When tetragonal Cu6 Fe2 Ge1 S8 in P-4m2 is calculated with MACE-MPA-0 (machine-learned potential) (remark: not the ground state), the min. optical phonon freq. at Γ (imag. as negative) is 62.42 cm⁻¹.